Crystal & Space group & Case & Functional & Remark & Result \\
\hline
AcRuOsSi2 & I-4m2 & - & r²SCAN & - & Ac 6d contribution to N(EF) in states per eV per Ac atom 0.36; Ac 5f contribution to N(EF) in states per eV per Ac atom 0.076; Ru 4d contribution to N(EF) in states per eV per Ru atom 0.36; Os 5d contribution to N(EF) in states per eV per Os atom 0.37; Si 3p contribution to N(EF) in states per eV per Si atom 0.13 \\
SrCuAuP & P4/nmm & - & r²SCAN & - & CIELAB lightness 68; CIE 1976 a* coordinate 9; yellowness (b*) 11; colour coordinate C* (CIELAB) 14 \\
Cs3BiO4 & Imm2 & - & r2SCAN+rVV10 & - & me* along c 0.51 m_e; electron effective mass along [010] 0.65 m_e; electron mass parallel to the a-axis 0.71 m_e \\
Np2Tc3Si4 & P21/c & - & r²SCAN & - & 6d orbital population per Np atom (occupied states) 2.8; normalized first moment of the occupied Np 6d projected density of states about EF -3.26 eV; 5f orbital population per Np atom (occupied states) 4.1; normalized first moment of the occupied Np 5f projected density of states about EF -0.93 eV; 4d orbital population per Tc atom (occupied states) 6.2; normalized first moment of the occupied Tc 4d projected density of states about EF -2.51 eV \\
Rb4YbI6 & R-3c & - & r2SCAN+rVV10 & - & 4p orbital population per Rb atom (occupied states) 6.0; occupied Rb 4p band center relative to the valence band maximum -13.07 eV; 5d orbital population per Yb atom (occupied states) 1.6; 4f orbital population per Yb atom (occupied states) 14; occupied Yb 4f band center relative to the valence band maximum -0.01 eV; 5p orbital population per I atom (occupied states) 5.6 \\
ScMg2Rh & P4mm & - & r²SCAN & - & Sc 3d contribution to N(EF) in states per eV per Sc atom 0.66; Rh 4d contribution to N(EF) in states per eV per Rh atom 0.36 \\
GdLuCu2O2S2 & P4mm & 155Gd Mössbauer spectrum & r²SCAN & - & isomer shift δ at the Gd site referred to a source embedded in SmPd3 0.50 mm/s; quadrupole coupling eQV_zz at the Gd site 4.17 mm/s; electric field gradient Vzz at Gd 9.47 ×10²¹ V/m²; (Vxx − Vyy)/Vzz at the Gd site 0.00 \\
CuZnAs2O7 & P21/c & - & r²SCAN & - & modulus of rigidity 41.7 GPa; Young's modulus 111 GPa; Poisson ratio 0.33; crystal density 4.89 g cm⁻³; incompressibility K 95.9 GPa; universal anisotropy 1.1 \\
Sr2Pd4InSn & P-3m1 & - & r²SCAN & - & ħω_p (intraband, unscreened) 5.71 eV; lowest bare plasma energy over all polarisations 2.70 eV; lowest plasmon energy 10.16 eV; localized surface plasmon resonance quality factor −ε1/ε2 at 633 nm 0.51; solar absorptance at zero transmittance 36 %; fraction of daylight transmitted by a 10-nm-thick film 50 % \\
RaAl4 & I4/mmm & - & r²SCAN & - & avg. Bader charge (Ra) 1.18 e; avg. Bader charge (Al) -0.30 e \\
Li4AmAs2 & R-3m & - & r²SCAN & - & normalized first moment of the occupied As 4p projected density of states about EF -2.72 eV \\
Ag2AuIn & F-43m & - & r²SCAN & - & ħω_p (intraband, unscreened) 8.40 eV; localized surface plasmon resonance quality factor −ε1/ε2 at 633 nm 1.4; solar absorptance at zero transmittance 21 %; fraction of daylight transmitted by a 10-nm-thick film 38 %; avg. Im ε_inter for λ from 800 to 2500 nm 21 \\
KCrHfS4 & Pm & - & r²SCAN & - & size of the spin moment per chromium atom with spin-orbit interaction included 2.77 Bohr magnetons \\
Y2Co12Si7 & P-6 & - & r²SCAN & metallic, and in good metals electrons carry most of the heat & B/G ratio 2.06; P-wave velocity VP 6.51 km s⁻¹; transverse sound velocity 3.54 km s⁻¹; average sound velocity 3.95 km s⁻¹; θD 509 K; lower limit of lattice thermal conductivity 1.4 W m-1 K-1 \\
TaNbB3 & Cmcm & - & r²SCAN & - & Nb NQCC (absolute value) 35.0 MHz; highest ν_NQR(Nb) 5.79 MHz \\
ludwigite-type Ni2MnO2(BO3) & - & - & r2SCAN+U & - & electric field gradient Vzz at Mn -5.53 ×10²¹ V/m²; (Vxx − Vyy)/Vzz at the Mn site 0.92; Mn NQCC (absolute value) 44.1 MHz; highest ν_NQR(Mn) 11.8 MHz; electric field gradient Vzz at B 2.75 ×10²¹ V/m²; (Vxx − Vyy)/Vzz at the B site 0.02 \\
Hf2CrZn & P4/mmm & - & r²SCAN & - & 5d orbital population per Hf atom (occupied states) 3.3; normalized first moment of the occupied Hf 5d projected density of states about EF -2.01 eV; 3d orbital population per Cr atom (occupied states) 5.1; normalized first moment of the occupied Cr 3d projected density of states about EF -1.88 eV; 3d orbital population per Zn atom (occupied states) 9.9; normalized first moment of the occupied Zn 3d projected density of states about EF -7.36 eV \\
CsNa2Cl3·2H2O & C2/c & - & r²SCAN & - & elastic stiffness constant C11 39.2 GPa; elastic stiffness constant C12 16.3 GPa; elastic stiffness constant C13 17.3 GPa; elastic stiffness constant C22 33.8 GPa; elastic stiffness constant C23 13.0 GPa; elastic stiffness constant C33 30.4 GPa \\
YV6Sn2Ge4 & P6/mmm & - & r²SCAN & - & average volume per atom 16 Å³ per atom \\
MnNi2InN & P4/mmm & - & r²SCAN & - & largest magnetic moment from the spin density integrated over an atomic sphere 2.86 Bohr magnetons \\
Cs3PdBr5 & P4/mbm & - & r2SCAN+rVV10 & - & electron effective mass m* 9.60 m_e \\
Sc3VO & P4/mmm & - & r²SCAN & - & avg. Bader vol. (Sc) 13.8 Å^3; avg. Bader vol. (V) 34.2 Å^3; avg. Bader vol. (O) 12.2 Å^3 \\
Sc3Pd5Ag & P63/mcm & - & r²SCAN & - & avg. Im ε_inter for λ from 800 to 2500 nm 21 \\
Sr2Cu3AgSn4 & P-4m2 & - & r²SCAN & - & E_f -0.3 eV/atom \\
Mn2NiAl & I-4m2 & - & r²SCAN & - & imaginary part of the dielectric constant due to interband transitions at 3 eV 18; imaginary part of the dielectric constant due to interband transitions at 5 eV 8.3 \\
CaCu4Zn8 & I4/mmm & - & r²SCAN & - & average volume per atom 14 Å³ per atom \\
MgHf3P4 & P2/c & - & r²SCAN & - & average volume per atom 18 Å³ per atom \\
Ba3RhO6 & C2/m & - & r²SCAN & - & distance between the nearest rhodium and oxygen atoms 1.93 Å; distance between the nearest barium and oxygen atoms 2.55 Å \\
Sr2EuV2O8 & R-3m & - & r²SCAN & - & avg. Bader charge (Sr) 1.65 e; avg. Bader charge (Eu) 1.75 e; avg. Bader charge (V) 2.22 e; avg. Bader charge (O) -1.19 e \\
AgFeV2O7 & P-1 & - & r2SCAN+U & - & elastic stiffness constant C24 -22.2 GPa; elastic stiffness constant C25 -6.1 GPa; elastic stiffness constant C26 2.3 GPa; elastic stiffness constant C34 1.8 GPa; elastic stiffness constant C35 -2.3 GPa; elastic stiffness constant C36 4.0 GPa \\
InBi3 & C222 & - & r2SCAN+rVV10 & - & N(EF) with SOC 0.47 per eV per atom \\
Y6GaS5 & C2/m & - & r²SCAN & - & E_f -2.0 eV/atom \\